| Crystal | Space group | System | Functional | Remark | Result |
|---|---|---|---|---|---|
| Dy2O3 | Ia-3 | interstitial Ag | r2SCAN | - | QTAIM charge of the Ag atom with the defect in the +3 charge state 0.87 e; QTAIM charge of the Ag atom with the defect in the +2 charge state 0.70 e; QTAIM charge of the Ag atom with the defect in the +1 charge state 0.46 e |
| AgCl(100) slab | - | top Ag atom (originally bonded to 4 Cl) carrying 1 TMEDA (TMEDA = tetramethylethylenediamine), surface area of 1.81 nm² per cell | r2SCAN+rVV10 | the whole slab distorted, so it may not be the real surface | q$_{Bader}$(Ag) 0.59 e; combined Bader charge of the ligands 0.22 e; Ag atom outward displacement 0.49 Å; shortest Ag–surface bond length 2.58 Å; number of bonds still linking the Ag atom to the surface 2 |